Computed values

When InClF2 in Cmcm is calculated with r2SCAN+rVV10, the magnetic moment per atom is 0.00 μ_B/atom.
As measured, MoC (hexagonal) has a density of 8.8 g/cm³ (theoretical (fully dense), approximate). When MoC in Immm is calculated with DFT-r2SCAN, the density is 8.56 g/cc, the E_hull (compound itself excluded from the hull) is 137 meV atom⁻¹, the cohesive energy per atom is 6.64 eV/atom and the DOS at EF is 0.30 per eV per atom.
When the lithium copper aluminum sulfide Li3Cu2Al5S10 in P2_1 is calculated with DFT-r2SCAN, the density is 2.62 g/cc, the E_hull (compound itself excluded from the hull) is 8 meV atom⁻¹ and the cohesive energy per atom is 4.26 eV/atom.
We ran r2SCAN+rVV10 on the (112) surface of germanium difluoride in P2_12_12_1 and found that its surface energy per unit area is 0.27 J m-2.
When CsNaLiAlO3 in Ama2 is calculated with DFT-r2SCAN, the average volume per atom is 14.5 A^3/atom.
When Ca2HgSn in Fm-3m is calculated with DFT-HSE06, the computed bandgap is 0.18 eV.
We ran r2SCAN+rVV10 on the sodium indium aluminum telluride Na3In2AlTe6 in I-42d and found that its ΔEf is -0.74 eV/atom.
We ran DFT-r2SCAN on the lanthanum titanium oxide La2Ti3O9 in Imma and found that its density is 5.31 g/cc and its cohesive energy per atom is 6.95 eV/atom.